Computed values

Task: estimate the r2SCAN+rVV10 result for VS2 [Fmm2] (remark: has imaginary modes; may be too low, without LO-TO splitting).
Answer: highest phonon frequency ω_max 447 cm-1